Computed values

According to DFT (r2SCAN), CaZrBi in P4/nmm (metal: Ca) has a reduction potential vs. Ca of 0.48 V, a Q_red (first step, Ca uptake) of 24 mAh/g, an upper limit of the electrochemical stability window vs. Ca of 0.49 V and a Q_ox (first step, Ca extraction) of 26 mAh/g.